compound & system & method & remark & defect-to-electrode electron transfer (Bader charge analysis) & Bader charge of the O atom [e] \\
\hline
interstitial oxygen in a monoclinic HfO$_{2}$(010) stack between TiN(001) electrodes, enriched by 3.7 O per nm² & 2.0 Å from the electrode's outer plane at interface 2, 9.4×10¹³ per cm² & LAK & one site in one model & -1.02 & -1.34 \\